First-principles data

At the r2SCAN+rVV10 shifted to the HSE06 gap level, Ba2MnPuS5 (Cmc21, orthorhombic) shows an index of refraction for a-polarized light (589 nm) of 2.60, a b-axis refractive index at 589 nm of 2.46 and a refractive index nc at 589 nm of 2.28.
According to r2SCAN meta-GGA, TiNbSnN (P-6m2) has a reflectivity at 450 nm of 53 %, a reflectivity at 550 nm of 47 %, a reflectivity at 633 nm of 55 % and a reflectivity at 650 nm of 57 %.
At the r2SCAN+rVV10 level, AlF6InSn (Cm, monoclinic) shows a closest Al–F contact distance of 1.76 Å, a closest Sn–F contact distance of 2.21 Å and a closest In–F contact distance of 2.39 Å.
At the r2SCAN meta-GGA level, CrKP2S7 (C2, monoclinic) shows a critical temperature for antiferromagnetic order of 12 K, a magnetic transition temperature (MFA) of 21 K, a Curie–Weiss temperature of -25 K, a width of the magnon spectrum of 4.5 meV, a largest spin-wave velocity of 2.9 km s⁻¹ and a magnon velocity (minimum) of 1.0 km s⁻¹.
According to r2SCAN meta-GGA, Pd3Sc2Zn4 (C2/m, monoclinic) has an electron occupation of the 3d subshell per scandium atom of 2.1, an occupied Sc 3d band centre relative to EF of -2.46 eV, an electron occupation of the 4d subshell per palladium atom of 9.4, an occupied Pd 4d band centre relative to EF of -3.53 eV, an electron occupation of the 3d subshell per zinc atom of 10 and an occupied Zn 3d band centre relative to EF of -7.63 eV.
According to r2SCAN+rVV10, Nb2PdSe6 (C2/m, monoclinic) has an optical dielectric constant (real part, 633 nm) of 12 and an imaginary part of the dielectric constant at a wavelength of 633 nm of 10.
According to HSE06 hybrid DFT, H5LaRu (P21/m, monoclinic) has a computed Eg of 0.00 eV.
According to r2SCAN meta-GGA, Au2Ba4Sr (Ima2, orthorhombic) has a magnetisation μ0M of 0.016 T and a spin polarization P at the Fermi energy of 8 %.
According to r2SCAN meta-GGA, LaMnNi4 (Cmmm, orthorhombic) has a nearest-neighbour Ni–Ni distance of 2.46 Å, a closest Mn–Ni contact distance of 2.51 Å and a closest La–Ni contact distance of 2.80 Å.
At the r2SCAN meta-GGA level, BaCu2Pd3 (P6/mmm, hexagonal) shows an atomic volume of 18.1 A^3/atom.
At the r2SCAN meta-GGA level, GaNb2Ta (P4/mmm, tetragonal) shows a G of 82.9 GPa, an E-modulus of 216 GPa, a transverse contraction ratio of 0.30, a D_calc of 10.6 g/cc, a hydrostatic bulk modulus of 183 GPa and a Ranganathan–Ostoja-Starzewski anisotropy index of 0.14.
According to r2SCAN meta-GGA, B2W3 (P4/mbm, tetragonal) has a computed electronic band gap Eg with SOC included of 0.00 eV.
According to r2SCAN+rVV10, Ca2PtSb (P21/m) has an optical dielectric constant (real part, 633 nm) of 7.8 and an imaginary part of the dielectric constant at a wavelength of 633 nm of 18.
At the r2SCAN meta-GGA level, YNi4P2 (R-3m) shows a principal component of the electric field gradient at the yttrium site of -2.52 ×10²¹ V/m², an EFG asymmetry (Y) of 0.00, a principal component of the electric field gradient at the phosphorus site of -1.96 ×10²¹ V/m² and an EFG asymmetry (P) of 0.00.
At the r2SCAN+U+rVV10 level, Cl6Cs2RbTi (C2/m, monoclinic) shows an average Bader volume of Cs of 40.6 Å^3, an average Bader volume of Rb of 25.9 Å^3, an average Bader volume of Ti of 9.4 Å^3 and an average Bader volume of Cl of 34.3 Å^3.
At the r2SCAN meta-GGA level, CuPdPt4 (P4/mmm, tetragonal) shows an interband imaginary permittivity ε″ at 0.5 eV of 121, an interband imaginary permittivity ε″ at 0.75 eV of 69, an interband imaginary permittivity ε″ at 1 eV of 51, an interband imaginary permittivity ε″ at 1.25 eV of 38, an interband imaginary permittivity ε″ at 1.5 eV of 31 and an interband imaginary permittivity ε″ at 2 eV of 19.
At the r2SCAN+rVV10 level, K4MnSc3Te8 (R-3m, rhombohedral) shows a plasma frequency of 0.92 eV, an rms band velocity at the Fermi level of 2.37 ×10⁵ m/s, a ρ0λ product of 150 ×10⁻¹⁶ Ω m², a plasma frequency along the direction where it is lowest of 0.24 eV, a maximum plasma frequency of 1.12 eV and a ρ × λ (best axis) of 103 ×10⁻¹⁶ Ω m².
According to r2SCAN meta-GGA, MgNScTi2 (P4/mmm, tetragonal) has an average Bader volume of Sc of 12.9 Å^3, an average Bader volume of Mg of 6.9 Å^3, an average Bader volume of Ti of 22.5 Å^3 and an average Bader volume of N of 14.1 Å^3.
According to r2SCAN meta-GGA, Ag3La3Zn8 (Immm, orthorhombic) has an average Bader volume of La of 22.8 Å^3, an average Bader volume of Ag of 21.4 Å^3 and an average Bader volume of Zn of 18.2 Å^3.
According to r2SCAN+rVV10, ordered Rb1.5K0.5TlCl3 (C2/m, monoclinic) has a conduction-band effective mass of 0.65 m_e.
At the r2SCAN shifted to the HSE06 gap level, BiF5Sr (C2/c, monoclinic) shows a refractive index (589 nm, 35° from c) of 1.70, a b-axis refractive index at 589 nm of 1.72 and a refractive index at 589 nm in a direction 38° from the a axis of 1.72.
At the r2SCAN meta-GGA level, LiS2Tb (R-3m, rhombohedral) shows a basal-plane hole effective mass of 2.2 m_e and a hole mass parallel to the c-axis of 0.45 m_e.
At the r2SCAN meta-GGA level, La2Pt3Si4Zr (P-4m2, tetragonal) shows a DOS at the Fermi level of 0.37 per eV per atom.
According to r2SCAN+U+rVV10, Br4CsNiTl (P21/m, monoclinic) has an atomic volume of 33.2 A^3/atom.
At the r2SCAN meta-GGA level, AgCrTi2 (P4/mmm, tetragonal) shows a reflectivity at 450 nm of 52 %, a reflectivity at 550 nm of 54 %, a reflectivity at 633 nm of 57 % and a reflectivity at 650 nm of 57 %.
At the r2SCAN+SOC level, AsBr6CdTl (P312, trigonal) shows a VB spin splitting of 37 meV, a valence-band spin-splitting coefficient α of 0.33 eV Å, a spin splitting ΔCB of 15 meV and a linear spin-splitting coefficient of the conduction band of 0.39 eV Å.
According to r2SCAN+rVV10 shifted to the HSE06 gap, Ag2Br8CaCe (P2/m, monoclinic) has a static refractive index n(0) of 2.29, an ion-clamped dielectric constant of 5.22, an index of refraction n for 589 nm light of 2.05, a birefringence in the long-wavelength limit of 0.257, a birefringence Δn at 589 nm of 1.275 and a photon energy hν at the 1 per micron onset of direct absorption of 1.19 eV.
At the r2SCAN+rVV10 level, AlCsTe3 (P21/c, monoclinic) shows a conduction-band effective mass of 2.10 m_e.
According to r2SCAN+SOC, C4H20N18O2 (P-1, triclinic) has a VB spin splitting of 0.00 meV, a valence-band spin-splitting coefficient α of 0.00 eV Å, a spin splitting ΔCB of 0.00 meV and a linear spin-splitting coefficient of the conduction band of 0.00 eV Å.
According to r2SCAN meta-GGA, LaAg2PuO2Te2 (P4mm) has a size of the spin moment per plutonium atom with spin-orbit interaction included of 4.19 μ_B.
At the r2SCAN meta-GGA level, AgCu2In3La3 (P-62m, hexagonal) shows a plasma frequency of 2.50 eV, an rms band velocity at the Fermi level of 3.00 ×10⁵ m/s, a ρ0λ product of 25.8 ×10⁻¹⁶ Ω m², a plasma frequency along the direction where it is lowest of 2.15 eV, a maximum plasma frequency of 3.09 eV and a ρ × λ (best axis) of 16.6 ×10⁻¹⁶ Ω m².
According to r2SCAN meta-GGA, Ba3InMg (Cmcm, orthorhombic) has a DOS at the Fermi level of 0.63 per eV per atom.